We ran HSE06 on Dy-site Mo (MoDy) in cubic Dy2O3 (at the 8a Wyckoff position with 6 O nearest neighbours, average distance 2.28 Å) (remark: less sure for a partly filled d or f shell; the host's gap may be too narrow) and found that its transition level above valence band (+3/+2) is 1.85 eV, its transition level below conduction band (+3/+2) is 3.62 eV, its transition level above valence band (+2/+1) is 2.62 eV, its transition level below conduction band (+2/+1) is 2.85 eV, its transition level above valence band (+1/0) is 3.28 eV and its transition level below conduction band (+1/0) is 2.19 eV.

When an extra Ru atom in amorphous HfSiO4 (mean over cells' lowest sites) is calculated with HSE06 on r2SCAN geometries (remark: not checked against measurements; a learned potential made the glass), the transition level above valence band (+4/+3) is 0.89 eV, the transition level above valence band (+3/+2) is 2.04 eV, the transition level above valence band (+2/+1) is 3.31 eV, the transition level above valence band (+1/0) is 3.75 eV and the transition level above valence band (0/-1) is 4.22 eV.

When O-site N (NO) in Hf1 O4 Zr1 (P-1, triclinic) (ordered alloy, Wyckoff position 2i with 1 Hf, 2 Zr and 1 O neighbors at an average distance of 2.20 Å) is calculated with HSE06 (remark: the host's gap may be too narrow; not checked against measurements), the transition level above valence band (+4/+2) is 1.44 eV and the transition level below conduction band (+4/+2) is 4.01 eV.

We ran r2SCAN+rVV10 with HSE06 band edges on Ru at an interstitial site (Ru_i) in alpha-As2Se3 (remark: a lower state may be missing; less sure for a partly filled d or f shell; a charge may not be stable) and found that its transition level above valence band (-1/-2) is 1.30 eV and its transition level below conduction band (-1/-2) is 0.69 eV.